First-principles data

CsNi4As7 [R-3] | HSE06 | computed band-gap energy: 1.68 eV
YSbSe4 [C2/m] | r²SCAN+rVV10 | computed band-gap energy: 0.95 eV
CuFe2O2F4 [P42/mnm] | HSE06 | computed band-gap energy: 3.63 eV
Sr4ON2 [P21/c] | r2SCAN | computed band-gap energy: 0.81 eV
CaBiGaB2O7 [Cmm2] | HSE06 | computed band-gap energy: 4.98 eV
epsilon-ZrH2 [I4/mmm] | r2SCAN | computed band-gap energy: 0.00 eV
Ce2Co3P2N2 [Cmcm] | r²SCAN+rVV10 | computed band-gap energy: 0.00 eV
NiPd2Cu [P4/mmm] | PBEsol | computed band-gap energy: 0.00 eV
FeGeTe3 [Cmc21] | r²SCAN+rVV10 | computed band-gap energy: 0.00 eV
CaVO2 [R-3m] | HSE06 | computed band-gap energy: 3.28 eV
Be13C5N2 [P-3m1] | HSE06 | computed band-gap energy: 1.77 eV
ilmenite-type MgSnO3 [R-3] | DD-RSH-CAM with spin-orbit coupling | computed band-gap energy: 6.13 eV [measured: MgSnO3 (phase not stated): optical gap 3.38 eV (film, direct allowed, spray-deposited from 1:1 Mg:Sn solution, annealed at 500 C, Tauc plot)]
ZrO2 (zirconium oxide) [I4/m] | HSE06 | computed band-gap energy: 5.85 eV [measured: ZrO2 (phase not stated): band gap 5.8 eV]
Ni3PdO4 [Cmmm] | r2SCAN | computed band-gap energy: 0.93 eV
Cs2ErInBr6 [P21/c] | HSE06 (remark: 4f levels left out) | computed band-gap energy: 3.78 eV
Bi2Po2Te [R3m] | r²SCAN+rVV10 (remark: without spin-orbit coupling) | computed band-gap energy: 0.25 eV